At the r2SCAN level, Ga₃AlP₂N₂ (Cmm2) shows a Debye temperature Θ_D from the average sound velocity of 541.7 K.